Calculated properties

Q: What does r²SCAN give for Ba2Se3 [Cmc21, No. 36]?
A: The lattice constant a is 8.598 Å, the b is 9.151 Å and the unit-cell edge length c is 8.501 Å.

Task: estimate the vdW-DF3-opt1 result for a neutral platinum vacancy defect in YPtPdIn [P63mc, No. 186] (32-atom host supercell).
Answer: electronic density of states near the Fermi level (within about 0.4 eV) 0.534 states/eV per atom

Q: What does r²SCAN give for a chlorine atom occupying a sulfur lattice site in Cd2Hg2STe3 [R3m, No. 160] (substituted fraction x = 1/4)?
A: The lattice constant a is 4.606 Å, the unit-cell edge length c is 44.01 Å, the average distance from the dopant site to its 4 nearest neighbors is 3.071 Å and the relative change in volume per atom is 2.435 %.

Task: estimate the HSE06 result for the (11-20) facet of Rb3OI [P63/mmc, No. 194] (7.7 Å thick layer).
Answer: calculated electronic band gap 1.93 eV

Q: What does HSE12s give for ScPb2BiO6 [P21/c, No. 14]?
A: The calculated max. energy gap near EF is 2.660 eV and the calculated energy of the lowest unoccupied state relative to the highest occupied state is 2.660 eV.

Task: estimate the rVV10 result for a zinc atom occupying a niobium lattice site in 1T-NbS2 (substituted fraction x = 1/9).
Answer: energy of substitution 2.48 eV

Q: What does r²SCAN give for the (11-20) facet of ordered Hg0.75Zn0.25Te [R3m, No. 160] (9.1 Å thick layer)?
A: The mean distance to the closest neighbouring atom is 2.712 Å, the geometric slab thickness excluding atomic radii is 7.606 Å and the shortest interatomic distance is 2.599 Å.

Task: estimate the r2SCAN+rVV10 result for CsSnFBr2 [P-1, No. 2].
Answer: calculated max. energy gap near EF 3.128 eV and calculated energy of the lowest unoccupied state relative to the highest occupied state 3.128 eV